{"compound": "Ca3ScPd4", "space_group": "P4/mmm", "system": "pair: Ca Sc", "method": "PET-MAD, in a cluster expansion on structures that the potential relaxed and DFT didn't", "remark": "not scaled to DFT", "DFT-scaled ordering energy (ML potential cluster expansion) [meV atom⁻¹]": 12}
{"compound": "CePtGa", "space_group": "Pnma, orthorhombic", "method": "r²SCAN+rVV10", "theoretical VBM–CBM gap [eV]": 0.00}
{"compound": "Zn2GeSiP4", "space_group": "I-4, tetragonal", "method": "r²SCANh", "remark": "without LO-TO splitting", "highest-frequency Γ mode without LO–TO splitting [1/cm]": 481}
{"compound": "CdIn2SiAs4", "space_group": "I-42m", "method": "AMSET without the carriers' screening of phonons (r²SCAN's bands fitted to HSE06's, with spin-orbit coupling)", "μp at 600 K from AMSET [cm2/V·s]": 58, "maximum p-type power factor at 600 K from AMSET [μW/(cm K²)]": 30.1, "AMSET thermopower at 600 K for 10¹⁹ cm⁻³ hole doping [μV/K]": 392, "figure of merit zT at 600 K and optimal hole doping, using an assumed value of κl": 0.94, "AMSET hole mobility along the second-best axis at 600 K [cm2/V·s]": 55, "1/τ_POP (holes, pure crystal, 600 K) [per ps]": 51.5}
{"compound": "Mn2FeSn3", "space_group": "Cmmm, orthorhombic", "method": "phonons alone in PBEsol, with the spins held in order, at 300 K", "remark": "relaxed again to a volume 8% smaller than its try's", "phonon-limited electron mean free path at 300 K [nm]": 7.2, "resistivity due to electron-phonon scattering at 300 K [μΩ-cm]": 37.01}
{"compound": "Li4FeSi2O7", "space_group": "Cc, monoclinic", "method": "r²SCAN+U, with HSE06's ε∞", "static εr": 6.9}
{"compound": "BaCu3Ga2", "space_group": "Cmcm, orthorhombic", "method": "phonons alone in r²SCAN, at 300 K", "r2SCAN electron mean free path at 300 K, including any spin-orbit correction [nm]": 4.4, "r2SCAN electron-phonon resistivity at 300 K, SOC-corrected where applicable [μΩ-cm]": 53.95}
{"compound": "Lu4Hf3O12", "space_group": "P-1", "method": "r²SCAN", "heat of formation [eV atom⁻¹]": -3.85}
{"compound": "K2PdAs2", "space_group": "Cmcm, orthorhombic", "method": "r²SCAN", "κph,a (300 K, r2SCAN BTE) [W/(m K)]": 0.69, "r2SCAN lattice thermal conductivity κL in the b direction at 300 K from the phonon Boltzmann equation [W/(m K)]": 0.69, "c-axis lattice thermal conductivity at 300 K from the Boltzmann transport equation with r2SCAN [W/(m K)]": 1.00, "phonon mean-free-path at a normalised accumulated thermal conductivity of 0.5 at 300 K (Peierls–Boltzmann equation, r²SCAN) [nm]": 14.4, "isotropic average of the lattice thermal conductivity tensor at 300 K without isotopic disorder (phonon Boltzmann equation, r2SCAN meta-GGA) [W/(m K)]": 0.79, "four-phonon scattering fraction for heat-carrying modes at 300 K from the Boltzmann transport equation with r2SCAN [%]": 12.1}
{"compound": "CuNiF6", "space_group": "R-3, rhombohedral", "method": "HSE06", "theoretical smallest direct band-gap energy Eg,dir [eV]": 1.61}
{"compound": "Hf2BC", "space_group": "Cmcm, orthorhombic", "method": "r²SCAN", "average volume per atom [Å³ per atom]": 12.8}
{"compound": "Sc4Bi3Se", "space_group": "Cmmm, orthorhombic", "method": "r²SCAN+rVV10", "heat of formation [eV atom⁻¹]": -1.07}